DFT results

clean Mo(110) versus β-Si3N4(0001) with surface densities of 6.0 nm⁻² OH and 6.0 nm⁻² NH, initial uptake of Mo(CO)6 with no inhibitor, precursor partial pressure 10 Pa
functional: transition-state theory on r2SCAN+rVV10 (no better than guessing on published processes)
remark: this method missed its lab check on sticking probabilities; first steps on ideal surfaces, not a film's selectivity; the slab has a lower form; this approach missed its lab check on selectivity; uptake on Mo(110) may be too high
log10 of the uptake rate on Mo(110) over that on hydroxylated Si3N4 (150 °C): 15.2
log10 of the uptake rate on Mo(110) over that on hydroxylated Si3N4 (250 °C): 13.1
log10 of the uptake rate on Mo(110) over that on hydroxylated Si3N4 (350 °C): 11.6